According to DFT-HSE06, Ru on Al's site in wurtzite AlN [P63mc] (charge 0, spin 1/2, about C1 symmetry, nucleus: Al with 4 N at 1.86 to 1.89 Å, 3.21 Å from the atom with the most spin) (remark: the isotropic part lacks core polarization) has an aluminum-27 A-tensor principal value closest to zero of 21.5 MHz, an intermediate-magnitude principal component of A(²⁷Al) of 22.0 MHz and a ²⁷Al principal hyperfine constant A_ii (largest in magnitude) of 26.5 MHz.